DFT results

formula  case  theory  remark  core-level C 1s binding-energy shift (relative to C bonded to 3 H and C in gaseous BuNH2) [eV]
dehydrated amorphous SiO2 surface exposing strained silicon atoms and bearing 1.4 free OH groups per square nanometer  C atom (bonded to 3 H and C) of intact adsorbed BuNH2, coverage 0.69 per nm²  PBEsol ΔSCF on r2SCAN+rVV10 geometries  not checked against measurements; one small patch, and a learned potential made the glass; the surface is metastable, as it has a lower form  -0.21